When the Hᵢ⁰ defect in NbPt₂Ru (P4/mmm) (32-site supercell) is calculated with HISS, the D(E) averaged from about 0.4 eV below to about 0.4 eV above E_F is 0.441 states/eV per atom.